Task: estimate the LAK on r2SCAN geometries result for a Ga atom (bonded to 4 O; 3.14 Å from the defect) at an O vacancy (charge 0; the missing O was bonded to 3 Ga; nearest metals Ga at 1.5 Å, Ga at 1.6 Å, Ga at 2.2 Å, Ga at 3.1 Å and Zn at 3.5 Å) in amorphous Ga-Zn-O with Ga:Zn = 5:1 (remark: such values missed their lab check; a learned potential made the glass).
Answer: NQCC C_Q for Ga-71 9.6 MHz

Task: estimate the LAK on r2SCAN geometries result for an O atom (bonded to 1 In and 3 Zn at 1.95 to 2.19 Å) in amorphous In-Zn-O with In:Zn = 2:1 (undefected host, quenched structure no. 4) (remark: such values missed their lab check; a learned potential made the glass).
Answer: C_Q(¹⁷O) 3.14 MHz

Task: estimate the DD-PBE0 on HSE06 geometries result for Lu$_{\mathrm{Hf}}$–Si$_{\mathrm{Hf}}$ in monoclinic hafnium dioxide (charge 0, spin 1/2, about C1 symmetry, nucleus: O with 3 Hf at 2.05 to 2.12 Å, 2.72 Å from the atom with the most spin) (remark: a lower, rearranged state exists).
Answer: ¹⁷O isotropic hyperfine coupling constant -3.49 MHz, ¹⁷O dipolar hyperfine coupling T (A∥ = a$_{iso}$ + 2T) -2.80 MHz, ¹⁷O nuclear quadrupole coupling e²Qq/h -0.70 MHz and spin-up minus spin-down electron count in the atom's Voronoi cell 0.015 electrons

Q: What does DFT (PBEsol) give for the 8-formula-unit BaTiO$_{3}$ perovskite supercell with 6 Ca substituted for Ba and 6 Zr for Ti (quasi-random site occupation (one cell), zero-stress geometry) (remark: not checked against measurements; the perovskite cell's tilts and polarity may come from its cation order)?
A: The total energy relative to the perovskite end members (0.25 BaTiO$_{3}$ + 0.75 CaZrO$_{3}$) is 129.7 meV per formula unit.

Q: What does r2SCAN ΔSCF on r2SCAN+rVV10 geometries give for a surface Ga atom (bonded to 3 N, and to F of the adsorbate; 0.2 Å below the adsorbate-free surface's top heavy atom) beside reacted hexafluoroacetylacetone (enol) (split into C5HF6O2 (on Ga and N) and H (on N)) on bare GaN (10$\bar{1}$0) substrate (adsorbed at an areal density of 1.01/nm²) (remark: its lab check passed, but had no case like this; other products may be lower)?
A: The XPS chemical shift of Ga 2p3/2 from the substrate component is 1.39 eV, the Ga 2p3/2 BE shift from the substrate line (initial-state part only) is 1.15 eV and the final-state contribution to the Ga 2p3/2 core-level shift relative to the substrate peak is 0.24 eV.

Task: estimate the DFT (PBEsol) result for a single Bi adatom at a close-packed step of Nb(110).
Answer: energy at the lower step edge relative to the terrace -0.864 eV

Q: What does r2SCAN meta-GGA give for a free-standing 1.88 nm thick (110) film of PtAl2 in Fm-3m (9 atomic layers, 300 K, current along [1-10]) (remark: not checked against measurements)?
A: The ballistic conductance normalised to width is 16.0 G₀/nm, the Sharvin conductance per unit area is 0.659 ×10¹⁵ S/m², the ratio of ballistic conductance per cross-sectional area to that of the bulk is 0.740 and the ratio of electrical conductivity to that of the bulk for a common constant relaxation time is 0.570.

Task: estimate the rev-vdW-DF2 result for the dissociation of adsorbed H$_{2}$ into 2 H adatoms on Mo(321) with CH$_{2}$CHCH$_{2}$ preadsorbed at 2.7 nm⁻² (surface cell area 1.11 nm²).
Answer: H···H distance in the TS, breaking bond 1.12 Å, absolute value of the transition-state imaginary frequency, frozen slab 851 cm⁻¹, net charge on the adsorbate at the saddle point (Bader partitioning) -0.39 e and change in forward activation energy on including zero-point energy -0.09 eV